Computed values

## CsSrRu4Ge2As2 in P4/mmm
r²SCAN results
volume per atom: 22.0 Å³/atom

## Sr4Sn2RuO10 in P21/c
r²SCAN results
volume per atom: 13.6 Å³/atom

## trigonal Nb3Si2Se6F6 in P321, no. 150
optB86b-vdW results
volume per atom: 20.6 Å³/atom

## cubic ordered MgTe0.875S0.125 in P-43m, no. 215
HSEsol results
volume per atom: 31.6 Å³/atom